Computed values

The reaction Si-O + NH3 → Si-NH2 + H-O of one molecule with one Si-O bond in amorphous phosphosilicate with a 1:8 phosphorus-to-silicon atom ratio (represented by Si$_{32}$P$_{4}$O$_{74}$) (one bond chosen as representative, 1.61 Å long, coordination 4 O at the attacked Si and 2 Si at the leaving O, angle at that O 156°) was studied in PBE0-D3(BJ) on r2SCAN+rVV10 geometries (remark: the glass is a bond-switching model; the attacked bond doesn't fully break; a higher saddle may lie on the way), where its calculated Γ-point band gap of the cell at the transition state equals 7.19 eV. Within PBE0-D3(BJ) on r2SCAN+rVV10 geometries, the reaction B-O + NH3 → B-NH2 + H-O of one molecule with one B-O bond in borophosphosilicate glass (BPSG) with 3 B and 2 P atoms per 14 Si atoms (Si$_{28}$B$_{6}$P$_{4}$O$_{75}$ cell) (for cleavage of one typical 1.37 Å bond between the B under attack (bound to 3 O) and the departing O (bound to 1 B and 1 Si, bond angle 138°)) (remark: the glass is a bond-switching model) is found to have a calculated E$_{g}$ (Γ point, unreacted cell without the molecule) of 7.73 eV, a calculated Γ–Γ gap of the periodic cell at the reactant-complex geometry of 7.67 eV, a calculated Γ-point band gap of the cell at the transition state of 7.67 eV and a calculated E$_{g}$(Γ) of the product cell of 7.15 eV. The reaction Si-O + HF → Si-F + H-O of one molecule with one Si-O bond in densified amorphous SiO2 (at one 1.62 Å bond picked as typical, with the attacked Si bonded to 4 O, and the leaving O to 2 Si at an angle of 139° to the bond) was studied in PBE0-D3(BJ) on r2SCAN+rVV10 geometries (remark: the glass is a bond-switching model), where its calculated E$_{g}$ (Γ point, unreacted cell without the molecule) equals 8.25 eV and its calculated Γ–Γ gap of the periodic cell at the reactant-complex geometry equals 8.23 eV. The reaction Al-O + HCl → Al-Cl + H-O of one molecule with one Al-O bond in Al$_{2}$O$_{3}$ with an amorphous structure (one scissile bond of 1.88 Å selected for a low-lying transition state, with 5 O around the target Al and 3 Al around the leaving O, whose other bonds are at 94° and 131° to it) was studied in PBE0-D3(BJ) on r2SCAN+rVV10 geometries (remark: a learned potential made the glass; the molecule falls apart with no barrier; the attacked bond doesn't fully break), where its calculated E$_{g}$(Γ) of the product cell equals 6.23 eV. Within PBE0-D3(BJ) on r2SCAN+rVV10 geometries, the reaction Hf-O + HCl → Hf-Cl + H-O of one molecule with one Hf-O bond in HfO$_{2}$ with an amorphous structure (at one 1.92 Å bond selected for low transition-state and product energies, attacked Hf coordinated by 7 O, leaving O by 2 Hf, Hf–O–Hf angle 113°) (remark: a learned potential made the glass) is found to have a calculated E$_{g}$ (Γ point, unreacted cell without the molecule) of 6.44 eV. The reaction Si-C + CH3OH → Si-OCH3 + H-C of one molecule with one Si-C bond in amorphous Si$_{36}$N$_{22}$C$_{28}$H$_{54}$ (SiCN:H, [H] = 39 at.%) (scissile bond of 1.96 Å chosen to give a low-energy transition structure, attacked Si center bearing 1 N and 3 C, departing C bearing 1 H and 3 Si, angled 102°, 111° and 121° from that bond) was studied in PBE0-D3(BJ) on r2SCAN+rVV10 geometries (remark: the glass is a bond-switching model), where its calculated E$_{g}$ (Γ point, unreacted cell without the molecule) equals 5.67 eV, its calculated Γ–Γ gap of the periodic cell at the reactant-complex geometry equals 5.67 eV, its calculated Γ-point band gap of the cell at the transition state equals 5.55 eV and its calculated E$_{g}$(Γ) of the product cell equals 5.70 eV. Within PBE0-D3(BJ) on r2SCAN+rVV10 geometries, the reaction B-N + H2O → B-OH + H-N of one molecule with one B-N bond in SiBCN glass (H atomic fraction 8%, model stoichiometry Si$_{28}$B$_{24}$N$_{54}$C$_{8}$H$_{10}$) (a single bond of length 1.45 Å selected for low TS energy, target B bound to 3 N, departing N bound to 1 H plus 2 B at 104° and 118° from the bond) (remark: the glass is a bond-switching model; this glass's gap and easiest reactions may be those of defects; the attacked bond doesn't fully break) is found to have a calculated Γ-point band gap of the cell at the transition state of 4.09 eV and a calculated E$_{g}$(Γ) of the product cell of 4.17 eV. The reaction Si-C + HF → Si-F + H-C of one molecule with one Si-C bond in amorphous SiOCN with 11% H (modelled as Si40O40N18C10H14) (at one 1.84 Å bond picked as typical, with the attacked Si bonded to 1 O and 3 C, and the leaving C to 2 H and 2 Si at angles of 105°, 109° and 114° to the bond) was studied in r2SCAN+rVV10 (remark: the glass is a bond-switching model), where its calculated E$_{g}$ (Γ point, unreacted cell without the molecule) equals 4.68 eV, its calculated Γ–Γ gap of the periodic cell at the reactant-complex geometry equals 4.75 eV, its calculated Γ-point band gap of the cell at the transition state equals 4.69 eV and its calculated E$_{g}$(Γ) of the product cell equals 4.71 eV. The reaction Si-Si + H2O → Si-OH + H-Si of one molecule with one Si-Si bond in Si-rich a-SiN:H with 13 at.% H (Si$_{52}$N$_{56}$H$_{16}$ model) (at a 2.34 Å bond chosen as representative, where the Si under attack is bound to 3 N and 1 Si and the departing Si to 2 N and 2 Si, the latter's back bonds at 98°, 118° and 121° to the bond) was studied in PBE0-D3(BJ) on r2SCAN+rVV10 geometries (remark: the glass is a bond-switching model; leaves out any barrier to the bond's final parting), where its calculated Γ-point band gap of the cell at the transition state equals 3.96 eV. The reaction B-N + NH3 → B-NH2 + H-N of one molecule with one B-N bond in amorphous sp²-bonded BN (at one 1.46 Å bond picked as typical, with the attacked B bonded to 3 N, and the leaving N to 3 B at angles of 106° and 128° to the bond) was studied in PBE0-D3(BJ) on r2SCAN+rVV10 geometries (remark: the glass is a bond-switching model), where its calculated E$_{g}$ (Γ point, unreacted cell without the molecule) equals 4.03 eV and its calculated E$_{g}$(Γ) of the product cell equals 4.20 eV. The reaction Si-CH3 + HCl → Si-Cl + CH4 of one molecule with one Si-CH3 bond in a-SiC:H with 42 at.% H (modeled as Si$_{40}$C$_{44}$H$_{60}$) (attack at Si in 4-fold C coordination, breaking a typical 1.89 Å bond to C, which has 3 H and 1 Si nearest neighbors and bond angles of 111°, 111° and 112° with that bond) was studied in PBE0-D3(BJ) on r2SCAN+rVV10 geometries (remark: the glass is a bond-switching model), where its calculated E$_{g}$ (Γ point, unreacted cell without the molecule) equals 4.67 eV, its calculated Γ–Γ gap of the periodic cell at the reactant-complex geometry equals 4.68 eV, its calculated Γ-point band gap of the cell at the transition state equals 4.61 eV and its calculated E$_{g}$(Γ) of the product cell equals 4.67 eV. The reaction Hf-O + NH3 → Hf-NH2 + H-O of one molecule with one Hf-O bond in HfSiO$_{4}$ with an amorphous structure (representative scissile bond of 2.16 Å, attacked Hf center 7-fold coordinated by O, departing O 3-fold by Hf, angled 90° and 147° from that bond) was studied in PBE0-D3(BJ) on r2SCAN+rVV10 geometries (remark: a learned potential made the glass), where its calculated E$_{g}$ (Γ point, unreacted cell without the molecule) equals 6.71 eV and its calculated Γ–Γ gap of the periodic cell at the reactant-complex geometry equals 6.68 eV. Within r2SCAN+rVV10, the reaction Si-Si + H2O → Si-OH + H-Si of one molecule with one Si-Si bond in a-SiOₓ (x = 1.5, Si$_{44}$O$_{66}$ model) (at a 2.33 Å bond chosen as representative, where the Si under attack is bound to 3 O and 1 Si and the departing Si to 1 O and 3 Si, the latter's back bonds at 104°, 108° and 114° to the bond) (remark: the glass is a bond-switching model; the highest of 2 saddles) is found to have a calculated Γ-point band gap of the cell at the transition state of 2.95 eV. The reaction Al-N + HCl → Al-Cl + H-N of one molecule with one Al-N bond in AlN with an amorphous structure (at one representative 1.89 Å Al–N bond, attacked Al coordinated by 4 N, leaving N by 4 Al at 100°, 121° and 122° to that bond) was studied in PBE0-D3(BJ) on r2SCAN+rVV10 geometries (remark: a learned potential made the glass; the molecule falls apart with no barrier; the attacked bond doesn't fully break), where its calculated E$_{g}$(Γ) of the product cell equals 4.04 eV. The reaction Ta-O + H2 → Ta-H + H-O of one molecule with one Ta-O bond in Ta$_{2}$O$_{5}$ with an amorphous structure (one bond chosen as representative, 1.95 Å long, coordination 6 O at the attacked Ta and 2 Ta at the leaving O, angle at that O 145°) was studied in r2SCAN+rVV10 (remark: a learned potential made the glass), where its calculated E$_{g}$ (Γ point, unreacted cell without the molecule) equals 3.70 eV and its calculated Γ–Γ gap of the periodic cell at the reactant-complex geometry equals 3.66 eV. The reaction Si-OH + HF → Si-F + H2O of one molecule with one Si-OH bond in amorphous SiO$_{2}$ (OH/Si = 1/6, modeled as Si$_{36}$O$_{75}$H$_{6}$) (local geometry of one 1.62 Å bond selected for an energetically low transition state: target Si linked to 4 O, outgoing O to 1 H and 1 Si at 118° relative to the reacting bond) was studied in PBE0-D3(BJ) on r2SCAN+rVV10 geometries (remark: the glass is a bond-switching model; the highest of 2 saddles), where its calculated Γ-point band gap of the cell at the transition state equals 8.19 eV. Within PBE0-D3(BJ) on r2SCAN+rVV10 geometries, the reaction Si-CH3 + NH3 → Si-NH2 + CH4 of one molecule with one Si-CH3 bond in organosilicate glass (SiCOH) with CH3/Si = 1 (Si$_{22}$C$_{22}$O$_{33}$H$_{66}$ model) (attack on Si bonded to 3 O and 1 C, cleaving one typical 1.85 Å bond to C that carries 3 H and 1 Si, at 110°, 111° and 112° to that bond) (remark: the glass is a bond-switching model) is found to have a calculated E$_{g}$ (Γ point, unreacted cell without the molecule) of 7.65 eV, a calculated Γ–Γ gap of the periodic cell at the reactant-complex geometry of 7.26 eV, a calculated Γ-point band gap of the cell at the transition state of 6.52 eV and a calculated E$_{g}$(Γ) of the product cell of 7.01 eV. Within r2SCAN+rVV10, the reaction Si-O + HF → Si-F + H-O of one molecule with one Si-O bond in Si$_{4}$O$_{5}$N$_{2}$ with an amorphous structure (one bond chosen as representative, 1.59 Å long, coordination 4 O at the attacked Si and 2 Si at the leaving O, angle at that O 128°) (remark: a learned potential made the glass) is found to have a calculated E$_{g}$ (Γ point, unreacted cell without the molecule) of 4.91 eV and a calculated Γ–Γ gap of the periodic cell at the reactant-complex geometry of 4.96 eV. The reaction Si-N + CH3OH → Si-OCH3 + H-N of one molecule with one Si-N bond in hydrogenated amorphous silicon nitride (a-SiN:H, 20 at.% H, Si$_{44}$N$_{62}$H$_{26}$ supercell) (for one typical Si–N bond of length 1.74 Å, Si bound to 1 H and 3 N, departing N bound to 3 Si, Si–N–Si angles of 111° and 126° to this bond) was studied in PBE0-D3(BJ) on r2SCAN+rVV10 geometries (remark: the glass is a bond-switching model), where its calculated E$_{g}$ (Γ point, unreacted cell without the molecule) equals 5.71 eV and its calculated Γ–Γ gap of the periodic cell at the reactant-complex geometry equals 5.78 eV. The reaction Si-O + HF → Si-F + H-O of one molecule with one Si-O bond in Hf$_{2}$Si$_{2}$O$_{5}$N$_{2}$ with an amorphous structure (at one 1.64 Å bond picked for a low transition state and for a low product, with the attacked Si bonded to 3 O and 1 N, and the leaving O to 1 Si and 2 Hf at angles of 90° and 138° to the bond) was studied in PBE0-D3(BJ) on r2SCAN+rVV10 geometries (remark: a learned potential made the glass; the attacked bond doesn't fully break), where its calculated Γ-point band gap of the cell at the transition state equals 4.99 eV and its calculated E$_{g}$(Γ) of the product cell equals 5.01 eV. Within r2SCAN+rVV10, the reaction Ti-O + H2 → Ti-H + H-O of one molecule with one Ti-O bond in TiO$_{2}$ with an amorphous structure (representative scissile bond of 1.92 Å, attacked Ti center 6-fold coordinated by O, departing O 3-fold by Ti, angled 97° and 155° from that bond) (remark: a learned potential made the glass; reducing the cations instead may be far more favourable; the attacked bond doesn't fully break) is found to have a calculated Γ-point band gap of the cell at the transition state of 2.40 eV and a calculated E$_{g}$(Γ) of the product cell of 1.95 eV. The reaction Si-O + H2O → Si-OH + H-O of one molecule with one Si-O bond in Al$_{2}$SiO$_{5}$ with an amorphous structure (one bond chosen as representative, 1.6 Å long, coordination 4 O at the attacked Si and 2 Si at the leaving O, angle at that O 137°) was studied in PBE0-D3(BJ) on r2SCAN+rVV10 geometries (remark: a learned potential made the glass; the attacked bond doesn't fully break), where its calculated E$_{g}$(Γ) of the product cell equals 6.42 eV. Within PBE0-D3(BJ) on r2SCAN+rVV10 geometries, the reaction Si-O + H2 → Si-H + H-O of one molecule with one Si-O bond in carbon-bridged OSG (SiCOH) with bridging CH$_{2}$:O = 1:3 (model Si$_{32}$C$_{16}$O$_{48}$H$_{32}$) (one bond chosen for product stability, 1.62 Å long, coordination 4 O at the attacked Si and 2 Si at the leaving O, angle at that O 162°) (remark: the glass is a bond-switching model) is found to have a calculated E$_{g}$ (Γ point, unreacted cell without the molecule) of 7.01 eV, a calculated Γ–Γ gap of the periodic cell at the reactant-complex geometry of 7.06 eV, a calculated Γ-point band gap of the cell at the transition state of 7.06 eV and a calculated E$_{g}$(Γ) of the product cell of 7.06 eV. Within PBE0-D3(BJ) on r2SCAN+rVV10 geometries, the reaction Ta-N + HF → Ta-F + H-N of one molecule with one Ta-N bond in Ta$_{3}$N$_{5}$ with an amorphous structure (single site chosen for a low-energy product: bond length 1.91 Å, Ta under attack bound to 4 N, departing N bound to 3 Ta with angles of 109° and 133° to that bond) (remark: a learned potential made the glass; the molecule splits at another bond first; the attacked bond doesn't fully break) is found to have a calculated E$_{g}$(Γ) of the product cell of 2.99 eV. The reaction Zr-O + HCl → Zr-Cl + H-O of one molecule with one Zr-O bond in ZrO$_{2}$ with an amorphous structure (representative scissile bond of 2.02 Å, attacked Zr center 7-fold coordinated by O, departing O 3-fold by Zr, angled 107° and 145° from that bond) was studied in r2SCAN+rVV10 (remark: a learned potential made the glass), where its calculated E$_{g}$ (Γ point, unreacted cell without the molecule) equals 4.07 eV. The reaction Si-Si + NH3 → Si-NH2 + H-Si of one molecule with one Si-Si bond in amorphous Si:H at 10 at.% H concentration (cell composition H$_{12}$Si$_{108}$) (at one 2.48 Å bond picked for a low transition state, with the attacked Si bonded to 1 H and 3 Si, and the leaving Si to 4 Si at angles of 101°, 118° and 126° to the bond) was studied in PBE0-D3(BJ) on r2SCAN+rVV10 geometries (remark: a learned potential made the glass), where its calculated E$_{g}$ (Γ point, unreacted cell without the molecule) equals 2.23 eV, its calculated Γ–Γ gap of the periodic cell at the reactant-complex geometry equals 2.08 eV and its calculated E$_{g}$(Γ) of the product cell equals 2.20 eV. The reaction Si-O + HCl → Si-Cl + H-O of one molecule with one Si-O bond in SiCO glass without hydrogen (carbon content 9 at.%, represented by Si$_{42}$C$_{10}$O$_{64}$) (one site picked for a low-lying TS, d(Si–O) = 1.65 Å, ∠Si–O–Si = 92°, attacked Si bound to 3 O + 1 C, leaving O to 2 Si) was studied in PBE0-D3(BJ) on r2SCAN+rVV10 geometries (remark: the glass is a bond-switching model), where its calculated E$_{g}$ (Γ point, unreacted cell without the molecule) equals 6.71 eV, its calculated Γ–Γ gap of the periodic cell at the reactant-complex geometry equals 6.78 eV and its calculated E$_{g}$(Γ) of the product cell equals 6.76 eV. Within r2SCAN+rVV10, the reaction Si-N + HF → Si-F + H-N of one molecule with one Si-N bond in amorphous Si3N4 (at one 1.74 Å bond picked as typical, with the attacked Si bonded to 4 N, and the leaving N to 3 Si at angles of 109° and 130° to the bond) (remark: a learned potential made the glass) is found to have a calculated E$_{g}$ (Γ point, unreacted cell without the molecule) of 3.24 eV. Within PBE0-D3(BJ) on r2SCAN+rVV10 geometries, the reaction Al-O + HF → Al-F + H-O of one molecule with one Al-O bond in Zr$_{2}$Al$_{2}$O$_{7}$ with an amorphous structure (one reaction site chosen for a low transition state: 1.84 Å bond, attacked Al 5-fold coordinated by O, leaving O linked to 2 Al and 1 Zr, making angles of 99° and 106° with the bond) (remark: a learned potential made the glass) is found to have a calculated E$_{g}$ (Γ point, unreacted cell without the molecule) of 6.20 eV. Within PBE0-D3(BJ) on r2SCAN+rVV10 geometries, the reaction Si-O + HF → Si-F + H-O of one molecule with one Si-O bond in Si$_{27}$C$_{18}$O$_{45}$H$_{54}$ model of porous organosilicate glass (SiCOH) with two methyls for every three silicon atoms (one typical bond, r = 1.62 Å, θ(Si–O–Si) = 139°, nearest neighbors of attacked Si: 3 O and 1 C, of leaving O: 2 Si) (remark: the glass is a bond-switching model) is found to have a calculated E$_{g}$ (Γ point, unreacted cell without the molecule) of 7.77 eV, a calculated Γ–Γ gap of the periodic cell at the reactant-complex geometry of 7.71 eV and a calculated E$_{g}$(Γ) of the product cell of 7.64 eV. The reaction Si-F + NH3 → Si-NH2 + HF of one molecule with one Si-F bond in fluorosilicate glass (SiOF) with 7 atomic percent fluorine (model composition Si$_{36}$F$_{8}$O$_{68}$) (at one 1.58 Å bond picked for a low transition state, with the attacked Si bonded to F at 1.58, O at 1.60, O at 1.61 and O at 1.62 Å, and the leaving F to Si at 1.58 Å, the 1st of 2 such) was studied in PBE0-D3(BJ) on r2SCAN+rVV10 geometries (remark: the glass is a bond-switching model; the highest of 2 saddles), where its calculated Γ-point band gap of the cell at the transition state equals 7.96 eV. Within PBE0-D3(BJ) on r2SCAN+rVV10 geometries, the reaction As-As + H2O → As-OH + H-As of one molecule with one As-As bond in amorphous As2Se3 (at one 2.52 Å bond picked for a low transition state, with the attacked As bonded to 2 Se and 1 As, and the leaving As to 2 Se and 1 As at angles of 86° and 96° to the bond) (remark: a learned potential made the glass) is found to have a calculated E$_{g}$ (Γ point, unreacted cell without the molecule) of 2.62 eV, a calculated Γ–Γ gap of the periodic cell at the reactant-complex geometry of 2.40 eV and a calculated E$_{g}$(Γ) of the product cell of 2.55 eV.